DFT results

SrNi2Sn2O7 [I4/mmm] by r²SCAN+U → net magnetization 0.00 μB/atom
NaRa3PdO6 [R-3c] by DFT-r2SCAN → net magnetization 0.09 μB/atom
Y8Pd2Ag [C2/m] by DFT-r2SCAN → net magnetization 0.05 μB/atom
quaternary Heusler VCoRuSi by DFT-r2SCAN → net magnetization 0.50 μB/atom
Ce4Te3S4 [C2/m] by r²SCAN+rVV10 → net magnetization 0.00 μB/atom
LiBaCeO3 [Cmcm] by r²SCAN+U → net magnetization 0.00 μB/atom
TiNi2P2 [P-3m1] by DFT-r2SCAN → net magnetization 0.00 μB/atom
Ni2Cu [P-3m1] by DFT-r2SCAN → net magnetization 0.42 μB/atom
Zr2Fe2Al [Cmmm] by DFT-r2SCAN → net magnetization 0.65 μB/atom
Sc3ZnGa3 [C2/m] by DFT-r2SCAN → net magnetization 0.09 μB/atom
Sr2MnPt4Ge3 [P-4m2] by DFT-r2SCAN → net magnetization 0.00 μB/atom
Am2CrGa6 [Fm-3m] by DFT-r2SCAN → net magnetization 1.14 μB/atom
RbPuTiCl6 [C2/c] by r²SCAN+U+rVV10 → net magnetization 0.78 μB/atom
La3Au2 [C2/m] by DFT-r2SCAN → net magnetization 0.00 μB/atom
Ti7O13 [P-1] by r²SCAN+U → net magnetization 0.05 μB/atom
FeCo4Ni4 [I4/mmm] by DFT-r2SCAN → net magnetization 1.42 μB/atom